Computed values

## C2H4 on CH-precovered Rh(111) (4.0 CH/nm²), 1.01 nm² cell
rev-vdW-DF2 results
minimum bond length from adsorbed-species carbon to surface rhodium: 2.16 Å
maximum C-H bond length within the adsorbate: 1.10 Å
C–C bond distance in the adsorbate: 1.41 Å